Sr2ZnF6 [Ccce] | DFT-r2SCAN | formation energy -3.67 eV/atom
monoclinic InGaO3 [C2/m] | r²SCAN+rVV10 | formation energy -2.02 eV/atom
TlInCl6 [C2] | r²SCAN+rVV10 | formation energy -1.20 eV/atom
TiN/HfO2 (2.65 nm)/SiO2 (0.5 nm) with 2 N in the oxygen plane and 4 Pt in the contact plane | Our DFT code (PBE) | gate voltage at threshold 0.463 V | common logarithm of the gate leakage current per unit area -7.55 A/cm² | sheet carrier concentration in the channel 3.44 10¹²/cm² | effective metal work function 4.67 eV | work of separation (WoS) 3.63 J/m2
Ba3PN [P63/mmc, #194], (11-20) facet | r²SCAN+rVV10 (remark: perhaps lowered by a distortion) | specific surface energy 0.61 J/m2
ZrAlSn intermetallic [P4/nmm, #129], (001) facet | DFT-r2SCAN | work function φ 4.02 eV
P incorporated in Si(001) at ε = +0.5% under Al exposure with Δμ(Al) = −0.2 eV | Our DFT code (r²SCAN) | E_surf 1.31 J/m2 | clearing potential Δμ_clear -0.465 eV | chemical-potential margin to the nearest phase boundary 0.27 eV | energy change on segregation -0.542 eV
thulium nickel germanide TmNiGe3 [Cmmm, #65], (110) facet, non-spin-polarized | DFT-r2SCAN | specific surface energy 1.17 J/m2
KIr2B2H [I4mm, #107] | DFT-r2SCAN | V/N 14.9 Å³/atom
Ca in a 20 nm thick Ga17In19N36 layer | drift-diffusion with HSE06 capture coefficients and radiative matrix elements | log₁₀ η_IQE (J = 10 A/cm²) 1.31 %
ZrIn3 intermetallic [I4/mmm, #139], (112) facet | r²SCAN+rVV10 | work function φ 3.99 eV
β-cadmium(II) hydroxide | r²SCAN+rVV10 | crystal density 5.01 g/cm³ | energy above the convex hull of competing phases -21 meV/atom | cohesive energy 3.53 eV/atom; vs lab value: density 4.79 g/cm³ (given as specific gravity)
tris(dimethylamino)methoxysilane at 200 °C | B3LYP-D3(BJ) | energy change for the reaction on oxide -0.82 eV
lead bismuth oxide PbBi2O6 [P-31m, #162] | r²SCAN+rVV10 | computed electronic band gap 0.70 eV; vs lab value: band gap 1.92 eV (PbSb2O6 type)
ZnNiSb2F16 [P21/c, #14] | r²SCAN+rVV10 | crystal density 4.28 g/cm³ | energy above the convex hull of competing phases 16 meV/atom | cohesive energy 3.61 eV/atom
H|Ge2Si1|H at −1% strain with 6×10¹² electrons per cm² | VASP (PBE, rigid bands) | Stark-effect gap shift ΔE_g 78 meV | gate voltage 1.63 V | SiO₂-equivalent thickness of the total gate capacitance 1.76 nm